A Zn atom (neighbours O at 1.99, 2.00 and 2.00 Å; nearest metal Zn at 2.70 Å; 1.91 Å from the defect) with the most spin in its sphere at an O vacancy holding one H (charge 0; as H on metal; the missing O was bonded to 1 Ga and 3 Zn; nearest metals Zn at 1.7 Å, Zn at 1.9 Å, Ga at 2.1 Å, Zn at 2.2 Å and In at 3.4 Å) in non-crystalline InGaZnO4 was studied in HSE06 on r²SCAN geometries (remark: a learned potential made the glass; it may ionize in a larger cell; this form is never the stable one in HSE06), where its net s spin on the atom (in its PAW sphere) equals 0.086 electrons, its net p spin on the atom (in its PAW sphere) equals 0.060 electrons and its net d spin on the atom (in its PAW sphere) equals -0.004 electrons.